Q: What does PBE0-D3(BJ) give for the gas-phase reaction Mo(iPrCp)2H2 → Mo(iPrCp)H2 + iPrCp?
A: The shortest Mo-C distance to the leaving ligand in the reactant is 2.226 Å, the d_max(Mo-C) to the leaving ligand in the reactant is 2.342 Å, the total Wiberg-Mayer bond order to the leaving ligand is 1.71, the q_Bader(LG), reactant (LG = leaving group) is -0.38 e and the electronic dissociation energy with fragments kept at their geometries in the reactant is 597 kJ mol⁻¹.